- Co2ZrSi2 (I4/mmm, tetragonal): DFT-r2SCAN unit-cell edge length a 3.720 Å, c-axis lattice parameter 9.596 Å, mass density 6.634 g/cc, nearest-neighbor distance averaged over all atoms 2.357 Å, mean separation ⟨d⟩ between zirconium and its 16 closest neighbors 2.959 Å
- K2Au4AsP (I-4, tetragonal), 1/1 superlattice: DFT-PBEsol electron effective mass 0.29 m_e
- Ta2AsP (Cm, monoclinic): PET-MAD-S 1.6 (machine-learned potential) mean atomic volume 16.5 Å^3/atom
- NiRuAl3 (Cmmm), 1 + 1 superlattice: LAK (remark: doubtful: it includes the strain energy of another functional's geometry) ΔE_f -0.61 eV atom⁻¹
- Cu2As2SeS (Pmc21), 1 + 1 superlattice: MACE-MPA-0 (machine-learned potential) Debye temperature Θ_D from the average sound velocity 237.5 K
- Cu3Ag3Al2 (P21/m), 2 + 2 superlattice: r²SCAN+rVV10 computed bandgap energy 0.00 eV
- FeN2 (Pnnm): PET-OMat-S (machine-learned potential) mean atomic volume 7.7 Å^3/atom
- ZnCoPd6 (P-3m1, trigonal), 2/2 superlattice: DFT-HSE06 electronic density of states near the Fermi level (within about 0.4 eV) 0.603 states/eV per atom, spin polarization near the Fermi level -52.01 %, largest atomic spin magnetic moment 2.423 Bohr magnetons